| crystal | symmetry | case | method | remark | result |
|---|---|---|---|---|---|
| Si•(Si₂Ge) dangling bond near the SiO2/Si0.5Ge0.5(001) interface with the Si0.5Ge0.5 held to the Si in-plane lattice | - | 0.8 Å into the Si0.5Ge0.5 from interface 2, total charge 0, reaction: Si• + H2 → Si-H + H | HISS | one path at one site in one model; the released atom ends up bonded, not free; the same calculation in HSE06 missed its lab check | Ea (forward) 1.14 eV |
| a-SiO2 (4.1 Si-CH3/nm²) | - | etch step (*O)3Si(CH3) + HCl(g) → (*O)2SiCl(CH3) + *OH (HCl breaking the Si-O back bond), four-coordinate Si site, Si-O = 1.61/1.64/1.66 Å and Si-C = 1.84 Å in the initial state, 1.66 Å bond dissociates, 1.45 nm² periodic cell | r²SCAN+rVV10 | one patch of a glass that a learned potential made; one site of one small amorphous model | vibrational zero-point correction to ΔE‡ with respect to the pre-reaction adsorption complex 0.05 eV; ZPE correction to the transition-state energy relative to the separated reactants 0.09 eV; vibrational zero-point correction to ΔE_ads of the unreacted molecule 0.04 eV |
| Pca2_1 Hf0.5Zr0.5O2 (111) slab in vacuum (2 cation layers) | - | 1 × (F⁻ adsorbate on the positive side, substitutional F at an O site on the negative side) per 45 Å² cell, Hf and Zr occupying alternate planes, polar along c | one-shot HSE06 on r²SCAN+rVV10 orbitals and geometries | not checked against measurements | E_surf (mean of both faces, relative to the crystal and free HF and H2O at 0 K) 0.73 J m⁻²; energy with respect to the bulk monoclinic (P21/c) phase and isolated HF and H2O molecules at 0 K 582.1 meV per cation; energy of the parent bulk crystal relative to the bulk monoclinic (P21/c) phase 66.1 meV per cation; energy change relative to the clean slab per surface charge pair added, with HF uptake and H2O release (negative if favourable) -2.606 eV; ΔIP vs. bare film (bulk VBM reference, mean of both surfaces) 0.29 eV |
| a Ga dangling bond (backed by three N) with added H near the interface of SiO2 on the polar faces of GaN | - | 0.7 Å into the GaN from interface 1, the Ga face, (0001), of GaN against SiO2 | r2SCAN meta-GGA | one site in one model; a lower structure may be missing; not checked against measurements | passivation energy referenced to molecular H2 (negative = exothermic, EF at mid-gap of GaN) 0.08 eV |
| GaAs (F-43m) with Al on 6.25% of the Ga sites (1.4×10²¹ cm⁻³) | - | periodic array of neutral dopants, at the undoped r2SCAN lattice, no spin-orbit coupling | LAK on r²SCAN geometries | not checked against measurements | root-mean-square matrix element for electron scattering by dopants, multiplied by the cell volume, at wavevector transfer 1.11 Å⁻¹ and 0.41 eV from the band edge 34 eV Å³ |
| gaseous CF2Br⁺ | - | singlet, cation of: bromodifluoromethyl radical | ωB97X-D3(BJ) | - | Hirshfeld charge on C 0.36 e; Hirshfeld charge on each F atom 0.11 e; Hirshfeld charge on Br 0.42 e |
| amorphous In-Ga oxide (In:Ga = 1:1) | - | O atom (bonded to 4 In; 3.21 Å from the defect) at interstitial H (charge -1; as H on metal; nearest metals Ga at 1.7 Å, Ga at 2.2 Å, In at 2.3 Å, In at 2.9 Å and Ga at 3.1 Å) | LAK on r²SCAN geometries | such values missed their lab check; a learned potential made the glass; usually not the lowest form at this charge; includes a lasting rearrangement of the glass | ¹⁷O quadrupolar coupling constant C_Q 1.30 MHz |
| Si(100)(2×1)-H, one H atop each dimer atom | - | etch step H2O2(g) → H2O (near the surface, with no covalent bond to it) + O (on its neighbour Si and the site's own Si), with the surface's Si-Si (the named bond) parted (the first reaction of H2O2 near the Si-Si back bond of (*Si)SiF3; once the site has reacted with 2 HF), 1.18 nm² supercell | HSE06-D3(BJ)//r²SCAN+rVV10 with a ωB97M-V cluster correction | r2SCAN+rVV10 missed its lab check on barriers; another bond may react more easily | Ea from the adsorbed state 1.14 eV; saddle-point energy relative to the separated reactants 0.83 eV; transition-state energy relative to the final state, ETS − EFS 6.61 eV; overall activation barrier (maximum energy increase from any state to a subsequent one) 1.14 eV |
| the gas-phase ligand exchange TiI4 + SiH2Cl2 → TiHI3 + SiHCl2I | - | - | CCSD(T)//ωB97X-D3(BJ) | not checked against measurements; its basis overbinds saddles with such heavy atoms, so the barrier is probably too low | enthalpy of the singlet transition state relative to the separated reactants at 298 K 107.5 kJ mol⁻¹ |
| defect complex of N_O and H near the interface of amorphous HfO2 on amorphous InGaZn4O7 | - | 0.5 Å deep in a-InGaZn4O7, measured from interface 1 | r2SCAN meta-GGA | one site in one model; not checked against measurements | binding energy of H relative to a free H atom (positive if bound), charge state 0 before and after binding 4.21 eV; detachment energy of hydrogen as a free atom when the Fermi level lies at the conduction band edge of amorphous InGaZn4O7 3.79 eV |
| hydrolytic cleavage of the boron–nitrogen bond of the SiBN model compound B(OH)2-NHSiH3 facilitated by aqueous H3PO4 | - | 1 M etchant, 3 more waters treated explicitly, associative channel | ωB97M-V/SMD//B3LYP-D4 | this method missed its lab check | largest free energy barrier at 25 °C measured from the reactants or any preceding minimum 60.7 kJ mol⁻¹; log10(k_Eyring/s⁻¹) per bond at 25 °C with 1 mol/L etchant 2.2; common logarithm of the per-bond second-order rate constant k2 in L mol⁻¹ s⁻¹ (Eyring theory, 25 °C, infinite dilution) 2.2 |
| SiIOC(CH3)(CHC(CH3)(O)) on the Co/Si termination of CoSi(100) | - | - | rev-vdW-DF2 | this method missed its lab check; close to its periodic image, so may depend on the cell's size | formation energy, gas references CH4, H2O, SiH4, HI and H2 1.28 eV |
| aqueous equilibrium [AsO3(OH)]²⁻ ⇌ [AsO4]³⁻ + H⁺ | - | - | LC-ωPBE-D3(BJ)/SMD//B3LYP-D4 with no outer waters and a literature proton hydration energy | the same calculation in ωB97M-V/SMD missed its lab check; the method's mean absolute error on like measurements is 4.1 log units | −log Ka at 25 °C 22.6 |
| tetragonal YRh2B2C | #139 | at the r2SCAN equilibrium geometry | r²SCAN + Boltzmann transport with a constant mean free path | this method missed its lab check | apparent Hall density at T = 295 K based on the magnitude of the average RH 2.38 ×10²² cm⁻³; Hall mobility μH at 295 K per nanometer of mean free path 1.96 cm² V⁻¹ s⁻¹ |
| amorphous mixed oxide of indium, gallium and zinc in the atomic proportions 1:3:6 | - | Ga atom (bonded to 4 O at 1.79 to 1.87 Å), pristine, quenched model 2 | r2SCAN meta-GGA | such values missed their lab check; a learned potential made the glass | ⁷¹Ga quadrupolar coupling constant C_Q -17.5 MHz; η (EFG) 0.37 |
| MgO | - | N_O center, charge state q = 0, spin S = 1/2, defect density 1×10²⁰ cm⁻³ | HSE06 (partly with r²SCAN force constants) + T-matrix and Boltzmann transport | the same calculation in r2SCAN missed its lab check; leaves out scattering by the defect's spin or reorientation; the change in the bonds probably reaches beyond the atoms calculated | average defect scattering rate of 2 THz phonons from the force-constant difference alone 0.56 ns⁻¹; average defect scattering rate of 3 THz phonons from the force-constant difference alone 3.2 ns⁻¹; average defect scattering rate of 4 THz phonons from the force-constant difference alone 12 ns⁻¹; average defect scattering rate of 6 THz phonons from the force-constant difference alone 64 ns⁻¹; average defect scattering rate of 8 THz phonons from the force-constant difference alone 61 ns⁻¹; average defect scattering rate of 12 THz phonons from the force-constant difference alone 76 ns⁻¹ |
| amorphous mixed oxide of indium, gallium and zinc in the atomic proportions 5:1:6 | - | In atom (neighbours O at 2.09, 2.19, 2.26 and 2.30 Å; nearest metal Zn at 2.90 Å; 1.79 Å from the defect) with the most spin in its sphere at an O vacancy holding one H (charge 0; as H on metal; the missing O was bonded to 2 In and 2 Zn; nearest metals In at 1.8 Å, In at 2.0 Å, In at 2.5 Å, Zn at 2.5 Å and Zn at 2.8 Å) | r2SCAN meta-GGA | not checked against measurements; a learned potential made the glass; it may ionize in a larger cell; this method's Ga and In couplings were 30 to 70% too small in two measured radicals; the isotropic part lacks core polarization; this form is never the stable one in HSE06 | isotropic hyperfine parameter a for In-115 2668 MHz; principal value of A(¹¹⁵In) with the smallest magnitude 2603 MHz; principal value of A(¹¹⁵In) with the second-largest magnitude 2610 MHz; largest-magnitude principal value of the ¹¹⁵In hyperfine tensor 2790 MHz |
| gaseous Se(tBu)Cl | - | name: (tert-butyl)chloroselenium | B2GP-PLYP-D3(BJ)//ωB97X-D3(BJ) | not checked against measurements; spin-contaminated | vertical detachment energy of the anion 2.91 eV |
| gas-phase reaction HfCpCl3 + Si(OH)3(Si(OH)3) → Hf(Si(OH)3)CpCl2 + SiCl(OH)3 | - | second reactant: a molecular model of an oxygen vacancy, which is an Si-Si bond; surface modeled: silica | PW6B95-D3(BJ)//ωB97X-D3(BJ) | not checked against measurements | ΔH_rxn at 298 K 75.0 kJ mol⁻¹ |
| clean Si0.5Ge0.5(001)-2×1 | - | band of the Si-Ge stretch of GeH3 bonded to Si (mixed with the motion of the slab's own bonds; one mode per cell) at the reacting site after the step GeH4(g) → GeH3* + H* (at the two atoms of one dimer (bare Si and bare Si)), 2.5 nm² surface cell | rev-vdW-DF2 | not checked against measurements; the product may have lower forms | per-cell infrared absorption intensity for light polarized normal to the surface 0.1 km/mol |
| 4H-SiC:P (P63mc, [P] = 1.3×10²¹ cm⁻³, 2.78% of Si sites) | - | neutral dopant in a periodic supercell, quasi-cubic site with 4 C neighbors, undoped r2SCAN lattice parameters, 3m site symmetry, without SOC | LAK on r²SCAN geometries | the same calculation in HSE06 missed its lab check; another form is close in energy, and other methods may prefer it | c-axis optical effective mass of the undoped host at the same electron density in the rigid-band approximation 0.707 mₑ; rigid-band optical mass m*_opt perpendicular to c of the undoped crystal at matched electron density 0.387 mₑ |
| HCHO adsorbate on non-crystalline HfO2 with an areal density of 6.7 OH groups per nm² | - | coverage 0.84 per nm², reacted: CH3O2 (with OH from the surface, on Hf) | rev-vdW-DF2//r²SCAN+rVV10 | not checked against measurements; one small patch, and a learned potential made the glass; other products may be lower | E_ads for reactive adsorption from the gas phase (negative if exothermic) -0.99 eV |
| GeH2(SiH3)-SiH3 + OH⁻ + N(CH3)4⁺ reaction (aqueous, Ge-Si cleavage, SiGe cluster model) | - | direct mechanism with no adduct intermediate, 3 additional explicit waters, preformed etchant complex at 1 mol/L | B3LYP-D4/C-PCM | this method missed its lab check; ωB97M-V's barriers for Ge and SiGe are far above those from measured etch rates | Gibbs free energy rise ΔG (25 °C, between the two barrier-defining points of ωB97M-V) 116.8 kJ mol⁻¹ |
| Mo(CO)5 adsorbed on the Mo(321) surface | - | - | rev-vdW-DF2 | this method missed its lab check | ΔE_form (ref. Mo(s), CH4(g), H2O(g), H2(g)) 4.45 eV |
| a-Si3N4 with 4.3 NH2/nm² and 4.3 NH/nm² | - | reaction butanal → C4H8O* (in which the surface's Si-N bond parts), surface cell area 1.16 nm² | r²SCAN+rVV10 | its edge-sharing tetrahedra may be unusually reactive; one patch of a glass that a learned potential made; the slab has a lower form | O–Si bond length of the newly formed bond in the product 1.67 Å; C–N bond length of the newly formed bond in the product 1.43 Å |
| gas-phase dissociative ionization e⁻ + GaBr3(OMe2) → GaBr2(OMe2) + Br⁺ + 2 e⁻ | - | - | B2GP-PLYP-D3(BJ)//ωB97X-D3(BJ) | not checked against measurements | 0 K thermochemical threshold energy 15.48 eV |
| amorphous InGaZnO4 with 6.9 OH groups/nm² | - | Ta atom (in Cl3HOTa; bonded to O and 3 Cl, and to 2 O of the surface) of the adsorbed product of the step O-TaCl4* + H2O → O-TaCl3(OH)* + HCl (earlier: TaCl5 binds at O-H and loses Cl as HCl), adsorbed at an areal density of 0.86/nm² | r²SCAN ΔSCF on r²SCAN+rVV10 geometries | its lab check passed, but had no case like this; one small patch, and a learned potential made the glass; the surface is metastable, as it has a lower form; its calibration, in a metal, may not carry over; the product may have lower forms; less sure, as electrons probably drifted into a level that the hole pulls down; less sure for a transition metal in a compound | Ta 4f7/2 binding energy (referenced to the vacuum level of the adsorbate-free surface, calibrated to one measured line) 31.78 eV |
| orthorhombic Pca2_1 ZrO2 with Y and Si on 6.25% and 3.12% of the cation sites and compensating V_O on 1.56% of the O sites | - | relaxed lattice parameters and positions (zero stress), one Zr29Y2SiO63 SQS, no configurational averaging | HSE06 hybrid DFT | not checked against measurements | isotropic aggregate bulk modulus, (KV + KR)/2 191 GPa; polycrystalline shear modulus in the Hill approximation 90 GPa |
| gas-phase reaction Al(N(CH3)2)2Cl → Al(N(CH3)2)Cl + N(CH3)2 | - | - | optB88-vdW//PBE0-D3(BJ) | not checked against measurements | enthalpy of reaction at 298 K 353.4 kJ mol⁻¹ |
| O_Ti in γ-TiAl(110) (Al termination, site depth 1.3 Å) | - | oxygen sits off-site in the relaxed structure, indices in the four-atom cell basis | r²SCAN+rVV10 on rescaled rev-vdW-DF2 geometries | the same calculation in rev-vdW-DF2 missed its lab check on pure metals; the slab may have a lower magnetic state | E_f(O_Ti) referenced to H2O(g) − H2(g) and solid Ti -0.36 eV; segregation energy E_seg with respect to the same type of site at a depth of 4.2 Å (negative if this site is favoured) -0.56 eV |
| formation of [MoF6]²⁻ from [MoF5(H2O)]⁻ and F⁻ with loss of H2O in aqueous solution | - | - | PBE0-D3(BJ)/SMD//B3LYP-D4 with no outer waters | the same calculation in ωB97M-V/SMD missed its lab check; the method's mean absolute error on like measurements is 8.8 log units | decadic logarithm of the complexation constant at 25 °C 14.3 |
| Ru(hcp)(0001) / a-Ta2N, about 10 Å, melt-quenched / Ru(hcp)(0001) | - | small samples, N = 3, lowest-energy one taken, film stack named from the bottom layer upward, close-packed directions parallel | r²SCAN + Landauer transport | this method missed its lab check on sharp joins of pure metals; a learned potential made the glass; the film is partly ordered | area-specific resistance 3.31 fΩ m²; mean reflection coefficient for electrons 84.8 %; specific Landauer conductance (per unit area) 0.2567 ×10¹⁵ S/m² |